Simulation summary

crystal & system & method & remark & result \\
\hline
Ga-Zn-O in the amorphous phase (Ga:Zn at. ratio 1:1) & Zn atom (bonded to 4 O; 2.68 Å from the defect) at an O vacancy holding two H (charge +2; as one H on metal and a hydroxyl; the missing O was bonded to 2 Ga and 1 Zn; nearest metals Ga at 1.7 Å, Ga at 2.1 Å, Zn at 2.2 Å, Zn at 3.3 Å and Zn at 3.5 Å) & HSE06 on r2SCAN geometries & such values missed their lab check; a learned potential made the glass & ⁶⁷Zn quadrupole coupling constant (C_Q) -24.8 MHz \\
amorphous form of InGaZnO4 & Zn atom (bonded to 5 O; 3.63 Å from the defect) at an O vacancy holding one H (charge +1; as H on metal; the missing O was bonded to 3 In and 1 Ga; nearest metals In at 2.1 Å, In at 2.2 Å, Ga at 2.3 Å, In at 2.3 Å and Ga at 3.3 Å) & DFT-r2SCAN & such values missed their lab check; a learned potential made the glass; the sign means little, as η is near 1 & ⁶⁷Zn quadrupole coupling constant (C_Q) -21.3 MHz; EFG asymmetry parameter η 0.97 \\
Ga-Zn-O in the amorphous phase (Ga:Zn at. ratio 1:2) & Zn atom (bonded to 4 O; 3.41 Å from the defect) at an O vacancy holding two H (charge 0; as two H on metals; the missing O was bonded to 1 Ga and 3 Zn; nearest metals Zn at 1.6 Å, Ga at 1.9 Å, Zn at 1.9 Å, Zn at 3.0 Å and Zn at 3.2 Å) & DFT-r2SCAN & such values missed their lab check; a learned potential made the glass & ⁶⁷Zn quadrupole coupling constant (C_Q) 32.2 MHz; EFG asymmetry parameter η 0.57 \\
a-In–Ga–Zn–O with cation ratio In:Ga:Zn = 3:1:2 & Zn atom (bonded to 5 O at 1.96 to 2.21 Å), defect-free, quenched sample 4 & r2SCAN with semicore states & such values missed their lab check; a learned potential made the glass & ⁶⁷Zn quadrupole coupling constant (C_Q) -19.8 MHz \\
amorphous In-Zn oxide (In:Zn = 1:5) & Zn atom (bonded to 5 O; to 4 O without the defect; 2.73 Å from the defect) at interstitial H (charge -1; as H on metal; nearest metals Zn at 1.7 Å, Zn at 1.9 Å, In at 2.5 Å, Zn at 2.6 Å and Zn at 2.7 Å) & HSE06 on r2SCAN geometries & such values missed their lab check; a learned potential made the glass; usually not the lowest form at this charge & ⁶⁷Zn quadrupole coupling constant (C_Q) 24.4 MHz \\
a-In–Ga–Zn–O with cation ratio In:Ga:Zn = 1:3:2 & Zn atom (bonded to 5 O; 3.10 Å from the defect) at an O vacancy (charge +2; the missing O was bonded to 1 In, 1 Ga and 1 Zn; nearest metals Zn at 2.4 Å, In at 2.5 Å, Ga at 2.8 Å, Zn at 3.1 Å and Zn at 3.3 Å) & HSE06 on r2SCAN geometries & such values missed their lab check; a learned potential made the glass & ⁶⁷Zn quadrupole coupling constant (C_Q) 24.0 MHz \\
amorphous In-Ga-Zn oxide (In:Ga:Zn = 10:1:1) & Zn atom (bonded to 4 O; 4.00 Å from the defect) at interstitial H (charge +1; as a hydroxyl; nearest metals In at 2.5 Å, In at 2.6 Å, In at 2.7 Å, In at 2.9 Å and In at 3.1 Å) & DFT-r2SCAN & such values missed their lab check; a learned potential made the glass; includes a lasting rearrangement of the glass & ⁶⁷Zn quadrupole coupling constant (C_Q) 28.4 MHz; EFG asymmetry parameter η 0.42 \\
Ga-Zn-O in the amorphous phase (Ga:Zn at. ratio 2:1) & Zn atom (bonded to 4 O at 1.90 to 2.04 Å), defect-free, quenched sample 2 & LAK on r2SCAN geometries & such values missed their lab check; a learned potential made the glass; the sign means little, as η is near 1 & ⁶⁷Zn quadrupole coupling constant (C_Q) 16.5 MHz \\
amorphous In-Ga-Zn oxide (In:Ga:Zn = 1:3:6) & Zn atom (bonded to 4 O; 3.36 Å from the defect) at an O vacancy (charge +2; the missing O was bonded to 4 Zn; nearest metals Zn at 2.2 Å, Zn at 2.3 Å, Zn at 2.5 Å, Zn at 2.6 Å and Zn at 2.7 Å) & DFT-r2SCAN & such values missed their lab check; a learned potential made the glass & ⁶⁷Zn quadrupole coupling constant (C_Q) 20.9 MHz; EFG asymmetry parameter η 0.83 \\
amorphous In-Ga-Zn oxide (In:Ga:Zn = 1:1:4) & Zn atom (bonded to 4 O; 3.82 Å from the defect) at an O vacancy holding two H (charge 0; as two H on metals; the missing O was bonded to 4 Zn; nearest metals Zn at 1.9 Å, Zn at 2.0 Å, Zn at 2.1 Å, Zn at 2.1 Å and Zn at 3.7 Å) & HSE06 on r2SCAN geometries & such values missed their lab check; a learned potential made the glass; includes a lasting rearrangement of the glass & ⁶⁷Zn quadrupole coupling constant (C_Q) 26.1 MHz \\
a-In–Ga–Zn–O with cation ratio In:Ga:Zn = 4:1:1 & Zn atom (bonded to 5 O; 3.89 Å from the defect) at interstitial H (charge -1; as H on metal; nearest metals Zn at 1.7 Å, Ga at 1.7 Å, Zn at 2.3 Å, Zn at 2.7 Å and Ga at 3.1 Å) & DFT-r2SCAN & such values missed their lab check; a learned potential made the glass; usually not the lowest form at this charge & ⁶⁷Zn quadrupole coupling constant (C_Q) -21.7 MHz; EFG asymmetry parameter η 0.22 \\
a-In–Ga–Zn–O with cation ratio In:Ga:Zn = 1:1:2 & Zn atom (bonded to 4 O at 1.94 to 2.08 Å), defect-free, quenched sample 2 & r2SCAN with semicore states & such values missed their lab check; a learned potential made the glass & ⁶⁷Zn quadrupole coupling constant (C_Q) 24.4 MHz \\
a-In–Ga–Zn–O with cation ratio In:Ga:Zn = 4:2:3 & Zn atom (bonded to 4 O at 1.98 to 2.06 Å), defect-free, quenched sample 1 & r2SCAN with semicore states & such values missed their lab check; a learned potential made the glass & ⁶⁷Zn quadrupole coupling constant (C_Q) -13.1 MHz \\
amorphous In-Ga-Zn oxide (In:Ga:Zn = 5:1:6) & Zn atom (bonded to 4 O; 3.43 Å from the defect) at interstitial H (charge -1; as a hydroxyl; nearest metals Zn at 2.3 Å, Zn at 2.3 Å, Zn at 2.5 Å, In at 2.6 Å and Ga at 2.7 Å) & DFT-r2SCAN & such values missed their lab check; a learned potential made the glass; it may ionize in a larger cell; metals trap two of the electrons, and in HSE06 such forms are almost never as stable as charge +1; includes a lasting rearrangement of the glass & ⁶⁷Zn quadrupole coupling constant (C_Q) 31.1 MHz; EFG asymmetry parameter η 0.52 \\
amorphous In-Ga-Zn oxide (In:Ga:Zn = 2:3:1) & Zn atom (bonded to 4 O; 3.99 Å from the defect) at interstitial H (charge +1; as a hydroxyl; nearest metals In at 2.7 Å, In at 2.8 Å, In at 2.9 Å, In at 2.9 Å and In at 3.0 Å) & DFT-r2SCAN & such values missed their lab check; a learned potential made the glass & ⁶⁷Zn quadrupole coupling constant (C_Q) 29.1 MHz; EFG asymmetry parameter η 0.60 \\
a-In–Ga–Zn–O with cation ratio In:Ga:Zn = 5:1:3 & Zn atom (bonded to 4 O; 3.27 Å from the defect) at an O vacancy (charge 0; the missing O was bonded to 2 In and 1 Zn; nearest metals In at 1.4 Å, In at 2.1 Å, Zn at 2.2 Å, In at 3.2 Å and Zn at 3.3 Å) & HSE06 on r2SCAN geometries & such values missed their lab check; a learned potential made the glass & ⁶⁷Zn quadrupole coupling constant (C_Q) -19.1 MHz \\
In-Zn-O in the amorphous phase (In:Zn at. ratio 1:3) & Zn atom (bonded to 4 O; 3.37 Å from the defect) at an O vacancy holding one H (charge -1; as H on metal; the missing O was bonded to 1 In and 3 Zn; nearest metals In at 1.4 Å, Zn at 1.8 Å, Zn at 2.1 Å, Zn at 2.7 Å and Zn at 3.3 Å) & HSE06 on r2SCAN geometries & such values missed their lab check; a learned potential made the glass; it may ionize in a larger cell; metals trap two of the electrons, and in HSE06 such forms are almost never as stable as charge +1 & ⁶⁷Zn quadrupole coupling constant (C_Q) 19.5 MHz \\
In-Zn-O in the amorphous phase (In:Zn at. ratio 1:1) & Zn atom (bonded to 4 O; 2.90 Å from the defect) at interstitial H (charge +1; as a hydroxyl; nearest metals Zn at 2.5 Å, In at 2.6 Å, In at 2.6 Å, Zn at 2.6 Å and Zn at 2.9 Å) & DFT-r2SCAN & such values missed their lab check; a learned potential made the glass; includes a lasting rearrangement of the glass & ⁶⁷Zn quadrupole coupling constant (C_Q) -23.5 MHz; EFG asymmetry parameter η 0.55 \\
a-In–Ga–Zn–O with cation ratio In:Ga:Zn = 2:1:1 & Zn atom (bonded to 4 O; 3.01 Å from the defect) at an O vacancy holding one H (charge +1; as H on metal; the missing O was bonded to 1 Ga and 2 Zn; nearest metals Ga at 1.9 Å, Zn at 2.0 Å, Zn at 2.8 Å, Zn at 3.0 Å and Zn at 3.3 Å) & DFT-r2SCAN & such values missed their lab check; a learned potential made the glass & ⁶⁷Zn quadrupole coupling constant (C_Q) -19.0 MHz; EFG asymmetry parameter η 0.72 \\
In-Zn-O in the amorphous phase (In:Zn at. ratio 1:2) & Zn atom (bonded to 4 O; 3.96 Å from the defect) at interstitial H (charge +1; as a hydroxyl; nearest metals Zn at 2.4 Å, Zn at 2.6 Å, Zn at 2.6 Å, In at 2.7 Å and Zn at 2.8 Å) & DFT-r2SCAN & such values missed their lab check; a learned potential made the glass; the sign means little, as η is near 1 & ⁶⁷Zn quadrupole coupling constant (C_Q) 21.5 MHz; EFG asymmetry parameter η 0.91 \\
a-In–Ga–Zn–O with cation ratio In:Ga:Zn = 3:1:1 & Zn atom (bonded to 4 O and 1 H; to 4 O without the defect; 1.88 Å from the defect) at an O vacancy holding one H (charge +1; as H on metal; the missing O was bonded to 2 In and 1 Zn; nearest metals In at 1.8 Å, Zn at 1.9 Å, In at 2.1 Å, In at 3.3 Å and Zn at 3.4 Å) & DFT-r2SCAN & such values missed their lab check; a learned potential made the glass; includes a lasting rearrangement of the glass & ⁶⁷Zn quadrupole coupling constant (C_Q) 27.4 MHz; EFG asymmetry parameter η 0.43 \\
amorphous In-Ga-Zn oxide (In:Ga:Zn = 1:2:1) & Zn atom (neighbours O at 1.91, 1.94 and 2.00 Å; H at 1.71 Å; nearest metal Ga at 2.86 Å; 1.71 Å from the defect) at an O vacancy holding two H (charge +2; as one H on metal and a hydroxyl; the missing O was bonded to 1 Ga and 3 Zn; nearest metals Zn at 1.8 Å, Zn at 1.9 Å, Zn at 2.1 Å, Ga at 2.4 Å and In at 3.4 Å) & DFT-r2SCAN & such values missed their lab check; a learned potential made the glass & ⁶⁷Zn quadrupole coupling constant (C_Q) -17.1 MHz; EFG asymmetry parameter η 0.78 \\
amorphous In-Ga-Zn oxide (In:Ga:Zn = 2:2:1) & Zn atom (neighbours O at 1.92, 1.98, 2.01 and 2.49 Å; H at 1.68 Å; nearest metal Ga at 2.87 Å; 1.68 Å from the defect) at interstitial H (charge -1; as H on metal; nearest metals Zn at 1.7 Å, Ga at 1.7 Å, Ga at 3.1 Å, Ga at 3.4 Å and Zn at 3.5 Å) & LAK on r2SCAN geometries & such values missed their lab check; a learned potential made the glass; usually not the lowest form at this charge & ⁶⁷Zn quadrupole coupling constant (C_Q) -10.7 MHz; EFG asymmetry parameter η 0.74 \\
In-Zn-O in the amorphous phase (In:Zn at. ratio 5:1) & Zn atom (neighbours O at 1.87, 1.93, 1.99 and 2.00 Å; nearest metal Zn at 2.92 Å; 2.75 Å from the defect) at interstitial H (charge +1; as a hydroxyl; nearest metals Zn at 2.2 Å, In at 2.5 Å, In at 2.5 Å, Zn at 2.7 Å and In at 2.8 Å) & DFT-r2SCAN & such values missed their lab check; a learned potential made the glass & ⁶⁷Zn quadrupole coupling constant (C_Q) -20.7 MHz; EFG asymmetry parameter η 0.72 \\